Task: estimate the GGA-PBEsol result for Ca2RuBiO6 [Fm-3m].
Answer: volume 14.2 A^3/atom

Task: estimate the AM05 result for A15 Cr3Ge (-0.5% [111] uniaxial strain).
Answer: volume 11.5 A^3/atom

Task: estimate the r²SCAN result for CrMo5 [#12] (-0.5% [010] uniaxial strain).
Answer: DOS near E_F (about ±0.2 eV) 0.579 states/eV per atom, strain energy E_s 0.510 meV per atom and applied uniaxial stress (σ > 0 for tension) -2.051 GPa

Task: estimate the PET-OMat-S (machine-learned potential) result for Zn3Cr [#139] (remark: without LO-TO splitting).
Answer: highest Γ-point phonon frequency 223 cm⁻¹

Q: What does WC give for PbCuAgY [#216]?
A: The heat of formation is -0.25 eV/atom.

Q: What does r²SCAN give for AlMg2SbN4 [#31] (-0.75% [001] uniaxial strain)?
A: The volume is 12.5 A^3/atom.

Q: What does r2SCAN+rVV10 give for Ni4PtPd2Fe [#47] (remark: doubtful: it includes the strain energy of another functional's geometry)?
A: The heat of formation is -0.07 eV/atom.

Task: estimate the rVV10 result for C10H18 [#14] (P = 0.5 GPa).
Answer: m_h* (harmonic average over directions) 2.184 mₑ